{"formula": "CaNbB4", "sg": "P6/mmm", "xc": "r2SCAN+rVV10", "volume [Å³ per atom]": 10.4}
{"formula": "PtTe2", "sg": "Pa-3", "xc": "PET-OMAD-S (machine-learned potential)", "remark": "without LO-TO splitting", "highest zone-center phonon frequency [cm⁻¹]": 161}
{"formula": "cubic CuHfSn", "sg": "F-43m, #216", "xc": "vdW-DF3-opt1", "remark": "without LO-TO splitting", "highest zone-center phonon frequency [cm⁻¹]": 202}
{"formula": "orthorhombic BrCl5Fr2Mn2", "sg": "Amm2, #38", "xc": "HSE06", "remark": "not the ground state", "lattice constant a [Å]": 6.383, "lattice constant b [Å]": 7.604, "lattice constant c [Å]": 13.15, "density [g/cm³]": 4.232, "mean distance to the nearest neighbour [Å]": 2.807, "shortest distance from Br to its first shell of neighbours [Å]": 2.719}
{"formula": "tetragonal InRu2Y3", "sg": "P4/mmm, #123", "xc": "PET-MAD-S 1.6 (machine-learned potential)", "volume [Å³ per atom]": 21.7}
{"formula": "orthorhombic Ge3Y", "sg": "Cmcm, #63", "xc": "PBEsol", "remark": "without LO-TO splitting", "highest zone-center phonon frequency [cm⁻¹]": 252}
{"formula": "Cu3Au-type MnNi3", "case": "under biaxial strain of -1.6% in the (001) plane", "xc": "PBEsol+DMFT", "theoretical band gap [eV]": 0.00, "experimental value": "unstrained MnNi3 (ordered fcc, Pm-3m): band gap = 0 eV (metallic, no gap)"}
{"formula": "ZnTa2O6", "sg": "P42/mnm", "case": "-3% uniaxial strain along [001]", "xc": "r2SCAN+D3(BJ)", "mean electronic relative permittivity": 5.077, "long-wavelength refractive index (mean over directions)": 2.253, "birefringence (extraordinary less ordinary index)": 0.062}